Simulation summary

[r2SCAN+U] monoclinic PbV₂O₇ (space group P2₁): bulk modulus = 30 GPa
[r2SCAN+rVV10] HgSnF6 (space group R-3): bulk modulus = 32 GPa
[r2SCAN] orthorhombic Ba₃Ag₂O₅ (space group Immm): bulk modulus = 89 GPa
[r2SCAN+rVV10] cubic zinc indium selenide (space group Fd3̄m): bulk modulus = 67 GPa
[r2SCAN] hexagonal GdNb₄Se₈ (space group P6₃/mmc): bulk modulus = 63 GPa
[r2SCAN+rVV10] Ag2HgGeTeS3 (space group Cm): bulk modulus = 49 GPa
[r2SCAN+rVV10] rhombohedral Ba₇Zr(BO₃)₆ (space group R3̄): bulk modulus = 68 GPa
[r2SCAN+rVV10] orthorhombic AgBeAuO₄ (space group Cmme): bulk modulus = 132 GPa